Simulation summary

## Y₃Si₅(1 3 0) (Fdd2), Si termination above Y₆Si₈
DFT-r2SCAN results
surface energy: 1.42 J/m2

## rubidium dihydrogen phosphite(0 1 0) (P2₁/c), half a plane of H termination above O (out of H₂O), RbO, P, O, 2 H (out of H₂O), O, half a plane of H and RbO
DFT-r2SCAN results
surface energy: 0.26 J/m2

## BaRhIn₂(0 0 1) (Cmcm), In termination above BaRh
DFT-r2SCAN results
surface energy: 0.86 J/m2

## α-BaZn₂As₂(1 0 0), half a plane of Ba termination above As, Zn, Zn, As, As, Zn, Zn, As, 2 Ba and As
DFT-r2SCAN results
surface energy: 0.75 J/m2

## Cu₂AuGa(0 1 0) (Pmmn), half a plane of Cu termination above AuGa
DFT-r2SCAN results
surface energy: 1.11 J/m2

## C4H20MnN4O18V6 (P-1), (01-1) surface, ending in H (out of O2H2) over half a plane of H, COH (out of C2OH2), half a plane of H, 2 N, CH (out of C2OH2), half a plane of H, VO2, H, O2H (out of O2H2) and O
r2SCAN+U+rVV10 results
surface energy: 0.34 J/m2

## CoSeO4·5H2O (P-1), (011) surface, ending in O (out of OH2) over 2 H (out of OH2) and H
r2SCAN+U+rVV10 results
surface energy: 0.32 J/m2

## chromium diphosphide(0 0 1) (C2/m), P termination above Cr
DFT-r2SCAN results
surface energy: 1.70 J/m2

## Zr₄GaN₂(1 3 0) (Cmcm), Ga termination above Zr
DFT-r2SCAN results
surface energy: 1.68 J/m2

## TmCuSi(10-10) (P6₃/mmc), half a plane of Tm termination above CuSi
DFT-r2SCAN results
surface energy: 2.06 J/m2

## Li2CaGeO4 (I-42m), (101) surface, ending in half a plane of Ca over O
DFT-r2SCAN results
surface energy: 1.12 J/m2

## Ba₂W₃O₁₀(1 0 0) (C2/m), half a plane of O termination above O
r2SCAN+U results
surface energy: 0.68 J/m2

## Cu₂HgSiTe₂Se₂(0 0 1) (C2), half a plane of Hg termination above Te
r2SCAN+rVV10 results
surface energy: 0.52 J/m2

## SnGe7Te8 (R3m), (11-20) surface, ending in half a plane of Ge4Te4 over SnGe3Te4
r2SCAN+rVV10 results
surface energy: 0.45 J/m2

## NbVCr(1 1 0) (Imma), half a plane of VCr termination above Nb
DFT-r2SCAN results
surface energy: 3.05 J/m2

## L21 Ni₂TiIn(1 1 0), Ni₂TiIn termination above Ni₂TiIn
DFT-r2SCAN results
surface energy: 1.65 J/m2

## orthorhombic platinum dibismuthide(0 0 1), Bi termination above Pt
r2SCAN+rVV10 results
surface energy: 0.87 J/m2

## YIrIn5 (P4/mmm), (001) surface, ending in half a plane of Ir over 2 In
DFT-r2SCAN results
surface energy: 1.02 J/m2

## TaNS (R-3m), (0001) surface, ending in S over Ta
r2SCAN+rVV10 results
surface energy: 0.17 J/m2

## YbAu₂Si₂(0 0 1) (I4/mmm), half a plane of Au termination above Si
DFT-r2SCAN results
surface energy: 1.15 J/m2

## Dy₃InS₆(0 1 0) (Pnnm), half a plane of In termination above S
DFT-r2SCAN results
surface energy: 0.85 J/m2

## HoBi₂O₄Cl(0 0 1) (P4/mmm), half a plane of Cl termination above Bi
DFT-r2SCAN results
surface energy: 0.39 J/m2

## B35 CoSn(10-10), half a plane of CoSn termination above Sn
DFT-r2SCAN results
surface energy: 1.17 J/m2

## K2MnP2S6 (P21/c), (001) surface, ending in 2 S over P
r2SCAN+rVV10 results
surface energy: 0.25 J/m2